Computed values

Calculations on rhombohedral Li3Pu3SnS8 (space group R-3m, rhombohedral) with r²SCAN yield a formation energy from the elements of -1.62 eV/atom.
Calculations on tetragonal BaCu2Sb2 (space group I4/mmm, tetragonal) with r²SCAN yield a formation energy from the elements of -0.51 eV/atom.
With r2SCAN+U, we obtain for monoclinic BaCd2CoF8 (space group P2/m, monoclinic) a formation energy from the elements of -2.81 eV/atom.
Calculations on rhombohedral K3Ce3ZrS8 (space group R-3m, rhombohedral) with r2SCAN+rVV10 yield a formation energy from the elements of -2.07 eV/atom.
With r²SCAN, we obtain for BaMg9Pd3 (space group C2/m) a formation energy from the elements of -0.33 eV/atom.
Calculations on rhombohedral Hf2V3Co (space group R-3m, rhombohedral) with r²SCAN yield a formation energy from the elements of -0.15 eV/atom.
With r²SCAN, we obtain for trigonal RbPdCr2O8 (space group P-3, trigonal) a formation energy from the elements of -1.59 eV/atom.
Calculations on monoclinic Cs3LiTh2Se6 (space group C2/m, monoclinic) with r2SCAN+rVV10 yield a formation energy from the elements of -1.80 eV/atom.
With r²SCAN, we obtain for tetragonal Ba2Pt4Zn3Sn (space group P-4m2, tetragonal) a formation energy from the elements of -0.72 eV/atom.
Calculations on monoclinic V2O(BO3) (space group P2_1/c, monoclinic) with r2SCAN+U yield a formation energy from the elements of -2.52 eV/atom.
With r²SCAN, we obtain for Sr2PtCuAl4 (space group Amm2) a formation energy from the elements of -0.60 eV/atom.
Calculations on Ba2Cu(AsO4)2 (space group C2/m) with r2SCAN+U yield a formation energy from the elements of -2.14 eV/atom.
With r²SCAN, we obtain for monoclinic CoNiSb6 (space group C2/m, monoclinic) a formation energy from the elements of -0.13 eV/atom.
With r²SCAN, we obtain for tetragonal Li2HfZrIr2Ge2 (space group P-4m2, tetragonal) a formation energy from the elements of -0.82 eV/atom.
With r²SCAN, we obtain for LaY2Mg3RhIr2 (space group Amm2) a formation energy from the elements of -0.67 eV/atom.
Calculations on rhombohedral LaRuIr2Al4 (space group R-3m, rhombohedral) with r²SCAN yield a formation energy from the elements of -0.85 eV/atom.
With r²SCAN, we obtain for tetragonal ZrNb2N (space group P4/nmm, tetragonal) a formation energy from the elements of -0.93 eV/atom.
With r²SCAN, we obtain for tetragonal LaIr2GaP (space group P4/nmm, tetragonal) a formation energy from the elements of -0.98 eV/atom.
With r²SCAN, we obtain for hexagonal NdPtSn (space group P-62m, hexagonal) a formation energy from the elements of -1.14 eV/atom.
Calculations on Cs5InCl6 (space group C2/m) with r2SCAN+rVV10 yield a formation energy from the elements of -2.06 eV/atom.
With r2SCAN+rVV10, we obtain for rhombohedral NH4NaS (space group R-3m, rhombohedral) a formation energy from the elements of -0.55 eV/atom.
With r2SCAN+rVV10, we obtain for trigonal MgRuCl6 (space group P-31m, trigonal) a formation energy from the elements of -1.28 eV/atom.
Calculations on trigonal CsRbHfCl6 (space group P-31c, trigonal) with r2SCAN+rVV10 yield a formation energy from the elements of -2.29 eV/atom.
With r²SCAN, we obtain for monoclinic Mg3Hf2TiN6 (space group C2/m, monoclinic) a formation energy from the elements of -1.62 eV/atom.